| compound | functional | remark | electron barrier height [eV] |
|---|---|---|---|
| TaS$_2$–1L-BiOCl interface | r2SCAN+rVV10 with HSE06 band edges | this method failed a lab check: a barrier's change between two contacts, against spectra | 1.264 |